DFT results

[rev-vdW-DF2//r²SCAN+rVV10] C5Me5H adsorbed on α-cristobalite SiO2(101) with 4.9 single silanols per nm², coverage 0.61 per nm², intact (remark: the same calculation in r2SCAN+rVV10 missed its lab check): adsorption energy, negative when adsorption is favourable = -0.79 eV